Within r²SCAN+rVV10, a free-standing (101)-oriented anatase TiO<sub>2</sub> film (I41/amd, 6 cation layers thick) (2×1 cell, bare, doped with 1 La for Ti and 1 interstitial H per 39 Å² cell, dopants in the outermost cation layer) (remark: this method missed its lab check) is found to have an energy of segregation from the slab's innermost layers (negative when energetically favourable) of -1.555 eV per La. Within LDA on r²SCAN+rVV10 geometries, a slab model of the antipolar orthorhombic Pbca HfO<sub>2</sub> (001) surface (free-standing, 6 cation layers) (indexed on a 10.0 × 5.2 × 5.0 Å cell, bare, doped with 2 La for Hf and 1 O vacancy per 52 Å² cell, dopants in the second cation layer) (remark: the same calculation in r2SCAN+rVV10 missed its lab check; includes a lasting rearrangement of the host) is found to have an energy of segregation from the slab's innermost layers (negative when energetically favourable) of -0.239 eV per La. Within LDA on r²SCAN+rVV10 geometries, an unsupported (001) nanosheet comprising 6 cationic layers of orthorhombic Pca21-ZrO<sub>2</sub> (polar axis c, 1×2 cell, with 2 × (OH⁻ added on the positive face and H⁺ added on the negative face), doped with 1 La for Zr and 1 F for O per 53 Å² cell, dopants in the outermost cation layer at the polarization's positive face) (remark: the same calculation in r2SCAN+rVV10 missed its lab check; includes a rearrangement of a face with the dopants in the middle) is found to have an energy of segregation from the slab's innermost layers (negative when energetically favourable) of -0.950 eV per La.